Computed values

When ordered Al0.5Ga1.5S3 [P1] is calculated with r²SCAN, the static dielectric constant is 8.9.
When CdMg3Te4 [Pmm2] is calculated with PBEsol, the static dielectric constant is 8.7.